First-principles data

According to r2SCAN, MgTaPt₂ in P4/mmm has a density of states within about 0.4 eV of the Fermi level of 0.400 states/eV per atom, a shear modulus (Hill average) of 94.42 GPa, a Young's modulus (Hill average) of 241.0 GPa, an elastic constant C11 of 340.1 GPa, an elastic constant C12 of 87.01 GPa and an elastic constant C13 of 130.2 GPa. At the r2SCAN level, TiWCoAg in Pm shows a density of states within about 0.4 eV of the Fermi level of 0.692 states/eV per atom, a shear modulus (Hill average) of 59.95 GPa, a Young's modulus (Hill average) of 160.9 GPa, a highest zone-centre vibration of the computed cell of 316.2 cm⁻¹, a Poisson's ratio (Hill average) of 0.342 and a longitudinal speed of sound in a polycrystal of 4.747 km/s. According to PBEsol, TaRh in P4/mmm has a density of states within about 0.4 eV of the Fermi level of 0.759 states/eV per atom, a shear modulus (Hill average) of 94.61 GPa, a Young's modulus (Hill average) of 253.4 GPa, an elastic constant C11 of 426.6 GPa, an elastic constant C12 of 156.1 GPa and an elastic constant C13 of 192.9 GPa. According to WC, ZrTe in P-6m2 has a density of states within about 0.4 eV of the Fermi level of 0.261 states/eV per atom. At the mTASK level, NbWIr₆ in P-3m1 (2 + 2 superlattice) shows a density of states within about 0.4 eV of the Fermi level of 0.439 states/eV per atom. At the r2SCAN level, PtCo₄ in I4/m shows a density of states within about 0.4 eV of the Fermi level of 0.901 states/eV per atom, a spin polarisation near the Fermi level of -71.93 % and a largest spin moment on one atom of 1.927 μB. According to r2SCAN, BaCaAg₄ in Pmma (2 + 2 superlattice) has a density of states within about 0.4 eV of the Fermi level of 0.428 states/eV per atom. According to r2SCAN, Ba4GeP in P4/mmm has a density of states within about 0.4 eV of the Fermi level of 0.525 states/eV per atom. According to LDA, Ru3As2 in P-3m1 has a density of states within about 0.4 eV of the Fermi level of 0.709 states/eV per atom. At the r2SCAN level, Sr₂AlInBi₄ in P4/mmm (1 + 1 superlattice) (remark: doubtful: the k-mesh, or the interpolation on it, may be too coarse) shows a density of states within about 0.4 eV of the Fermi level of 0.474 states/eV per atom. At the rSCAN level, Hf2WAl2Ga in C2/m shows a density of states within about 0.4 eV of the Fermi level of 0.541 states/eV per atom. At the PBEsol level, TaNbRu₂Co₂Al₂ in P-4m2 (1 + 1 superlattice) shows a density of states within about 0.4 eV of the Fermi level of 0.621 states/eV per atom, a spin polarisation near the Fermi level of 39.78 % and a largest spin moment on one atom of 0.801 μB. According to r2SCAN, CoPdB₂ in P2₁/c (2 + 2 superlattice) has a density of states within about 0.4 eV of the Fermi level of 0.436 states/eV per atom, a shear modulus (Hill average) of 69.19 GPa, a Young's modulus (Hill average) of 190.5 GPa, a Poisson's ratio (Hill average) of 0.377, a longitudinal speed of sound in a polycrystal of 6.369 km/s and a transverse speed of sound in a polycrystal of 2.833 km/s. At the MVS level, La₂CoNi in P-3m1 (1 + 1 superlattice) shows a density of states within about 0.4 eV of the Fermi level of 0.778 states/eV per atom. According to rSCAN, NiMoAs₂ in P6₃/mmc has a density of states within about 0.4 eV of the Fermi level of 0.397 states/eV per atom. At the MS0 level, β-TiCu₃ shows a density of states within about 0.4 eV of the Fermi level of 0.540 states/eV per atom.